Task: estimate the HSE06 result for Pb(Tl) (site 2 of 2) in Tl4TiSnF12 (space group #164) (1 in every 8 substituted).
Answer: calculated widest gap near the Fermi level 2.993 eV, calculated gap between filled and empty levels 1.133 eV, net spin moment of the cell 1 μB and largest spin moment on one atom 0.154 μB